First-principles data

B-Ta2O5, substitutional P on the O site, on the 8f site with 2 Ta neighbours at a mean 1.92 Å by DD-RSH-CAM => minimum P–Ta interatomic distance in charge state -1 2.23 Å, magnitude of the P displacement from its lattice site for defect charge -1 0.86 Å